Simulation summary

VTa2O6 (P4_2/mnm) (+1% biaxial strain in the (100) plane) was studied in PBEsol+DMFT (remark: not the ground state), where its maximum PM-phase persistent d-shell moment equals 2.906 μB and its largest instantaneous d-shell magnetic moment equals 3.003 μB. Cd6Mo (Fm-3m) was studied in PBEsol, where its cell volume per atom equals 20.9 Å^3/atom. Within PBEsol+D3, carbon dioxide (P4_2/mnm) (at 2 GPa) is found to have a min. optical phonon freq. at Γ (imag. as negative) of 139.0 1/cm. Ti4PbZnN2 (P-6m2) was studied in r2SCAN+SOC, where its cell volume per atom equals 14.0 Å^3/atom. Within HSE06+D3, C10H3Br2Cl2IN2 (P1) (at 1 GPa) (remark: doubtful) is found to have a directional harmonic mean hole mass ⟨1/m_h*⟩⁻¹ of 6.261 m_e. AgScO2 (P6_3/mmc) was studied in Hartree-Fock, where its calculated smallest direct gap equals 11.92 eV. Within r2SCAN, Al4InP4As (Imm2) (remark: doubtful) is found to have a CBM effective mass of 0.38 m_e. Al2Ni2AgCu (Amm2) was studied in HISS, where its calculated band-gap energy equals 0.00 eV. Within rVV10, Al2Ir2FeMnZr2 (P-4m2) is found to have a cell volume per atom of 15.4 Å^3/atom. HfS2 (R-3m) was studied in r2SCAN+rVV10, where its elastic stiffness constant C33 equals 35.65 GPa, its elastic stiffness constant C44 equals 6.43 GPa and its ν_H equals 0.249. PdBaS2 (Cmcm) (-2% biaxial strain in the (001) plane) was studied in optB88-vdW, where its CBM effective mass equals 0.53 m_e. Within optB88-vdW, Fe2CsP2 (I4/mmm) (on the lattice of CsFe2As2) (remark: doubtful) is found to have a net spin moment of 0.00 Bohr magnetons per atom. Within GW (G0W0@r2SCAN), TlCs2PO4 (Imm2) is found to have a calculated smallest direct gap of 5.544 eV and a 50th-percentile optical transition energy of 12.34 eV. Within mBJ, carbon (C2/m) (+1% uniaxial strain along [100], other dimensions held) is found to have a calculated band-gap energy of 4.63 eV. Experiment gives unstrained C (diamond) a band gap of 5.47 eV (near room temperature). TaScN2O (P4mm) was studied in HSE06, where its calculated band-gap energy equals 2.39 eV. palladium silicide (P-62m) (-0.75% uniaxial strain along [11-20]) was studied in HSE06, where its near-Fermi-level density of states (DOS, window half-width ≈ 0.2 eV) equals 0.164 states/eV per atom, its strain energy E_s equals 0.265 meV atom⁻¹ and its uniaxial stress (tension positive) equals -0.829 GPa. Within HSE06, Rh4VHf3 (I4/mmm) (remark: doubtful: it includes the strain energy of another functional's geometry) is found to have a formation energy per atom of -0.94 eV/atom. Within SCAN, orthorhombic perovskite yttrium scandate is found to have an onset of the high-absorption region (α ≥ 10/μm) of 5.439 eV, a reflectance R at λ = 589 nm of 12.92 %, a refractive index at a wavelength of 589 nm of 2.122, a k at 589 nm of 0.000, a refractive index at a wavelength of 193 nm of 2.859 and a k at 193 nm of 1.009. Within PBEsol, Rh4V4As3P (Pm) (on the lattice of Nb4Rh4As3P) is found to have a near-Fermi-level density of states (DOS, window half-width ≈ 0.4 eV) of 0.805 states/eV per atom, a spin polarisation in the vicinity of the Fermi level of 35.47 % and a max. atomic spin moment m_s of 0.979 μB. Within SevenNet-l3i5 (machine-learned potential), Fe6MnGe6 (P6/mmm) (+2% uniaxial strain along [11-20], other dimensions held) is found to have a strain energy E_s of 3.421 meV atom⁻¹ and a uniaxial stress (tension positive) of 3.953 GPa. Sn6CuAu3Ni2 (P-31m) (+1% biaxial strain in the (0001) plane, other dimensions held) was studied in PBEsol, where its calculated band-gap energy equals 0.00 eV. CoRu2Sb (Fm-3m) (+2% biaxial strain in the (111) plane) was studied in SevenNet-l3i5 (machine-learned potential), where its strain energy E_s equals 8.894 meV atom⁻¹ and its ⟨σ_∥⟩ (tension positive) equals 4.761 GPa. Within PBEsol, Bi2Sc2Rb2S (I4/mmm) is found to have a cell volume per atom of 32.1 Å^3/atom. Within PBEsol, indium(I) selenide (Fmm2) (at 3 GPa) is found to have a near-Fermi-level density of states (DOS, window half-width ≈ 0.2 eV) of 0.303 states/eV per atom and an average band velocity magnitude at E_F of 9.023 10⁵ m/s.